{"compound": "TiPt2Pd", "space_group": "P4mm", "method": "MACE-MPA-0 (machine-learned potential)", "Voigt–Reuss–Hill shear modulus [GPa]": 59.39, "VRH Young's modulus [GPa]": 162.5, "elastic tensor component C11 [GPa]": 288.8, "elastic tensor component C12 [GPa]": 127.4, "elastic tensor component C13 [GPa]": 184.6, "elastic tensor component C33 [GPa]": 286.8}
{"compound": "ZrSn3S8", "space_group": "R-3m", "method": "GGA-PBEsol", "Voigt–Reuss–Hill shear modulus [GPa]": 24.39, "VRH Young's modulus [GPa]": 60.53, "elastic tensor component C11 [GPa]": 77.57, "elastic tensor component C12 [GPa]": 22.66, "elastic tensor component C13 [GPa]": 18.21}
{"compound": "FeCo2Ni", "space_group": "I4/mmm", "method": "EAM (force field)", "Voigt–Reuss–Hill shear modulus [GPa]": 56.19, "VRH Young's modulus [GPa]": 151.1, "elastic tensor component C11 [GPa]": 195.6, "elastic tensor component C12 [GPa]": 140.1, "elastic tensor component C13 [GPa]": 150.2, "elastic tensor component C33 [GPa]": 183.6}
{"compound": "Ag4AsCl", "space_group": "R-3m", "method": "PET-MAD-S 1.6 (machine-learned potential)", "Voigt–Reuss–Hill shear modulus [GPa]": 6.94, "VRH Young's modulus [GPa]": 19.74, "elastic tensor component C11 [GPa]": 88.80, "elastic tensor component C12 [GPa]": 43.00, "elastic tensor component C13 [GPa]": 31.46, "elastic tensor component C33 [GPa]": 38.11}
{"compound": "BaZr2O5", "space_group": "C2/m", "method": "SevenNet-0+D3(BJ) (machine-learned potential)", "Voigt–Reuss–Hill shear modulus [GPa]": 49.34, "VRH Young's modulus [GPa]": 129.6, "Voigt-Reuss-Hill Poisson ratio ν_VRH": 0.314, "polycrystalline longitudinal sound velocity [km s⁻¹]": 5.826, "transverse acoustic velocity vT in polycrystalline form [km s⁻¹]": 3.035, "elastic-constant Debye temperature TD [K]": 405.6}
{"compound": "CaPbHf2O6", "space_group": "P4/mmm", "method": "SevenNet-0 (machine-learned potential)", "Voigt–Reuss–Hill shear modulus [GPa]": 82.45, "VRH Young's modulus [GPa]": 212.4, "elastic tensor component C11 [GPa]": 331.5, "elastic tensor component C12 [GPa]": 85.62, "elastic tensor component C13 [GPa]": 85.19, "elastic tensor component C33 [GPa]": 327.4}
{"compound": "carborundum", "space_group": "P3m1", "measured": "SiC (alpha, P63mc): shear modulus = 178 GPa (ceramic, 298 K, sintered, >98 wt% SiC, bulk density 3.14-3.18 g/cm3); SiC (phase not stated): Young's modulus = 470 GPa (293 K)", "method": "GFN1-xTB (tight binding)", "Voigt–Reuss–Hill shear modulus [GPa]": 127.1, "VRH Young's modulus [GPa]": 314.9, "elastic tensor component C11 [GPa]": 387.0, "elastic tensor component C12 [GPa]": 118.2, "elastic tensor component C13 [GPa]": 84.98, "elastic tensor component C33 [GPa]": 455.4}
{"compound": "ZrRu3B2", "space_group": "P6/mmm", "method": "SevenNet-l3i5 (machine-learned potential)", "Voigt–Reuss–Hill shear modulus [GPa]": 84.21, "VRH Young's modulus [GPa]": 227.6, "elastic tensor component C11 [GPa]": 342.0, "elastic tensor component C12 [GPa]": 200.8, "elastic tensor component C13 [GPa]": 206.2, "elastic tensor component C33 [GPa]": 395.8}